Compound & Space group & Functional & Calculated band gap [eV] \\
\hline
TaRuNiPt & Pmmm & vdW-DF2 & 0.00 \\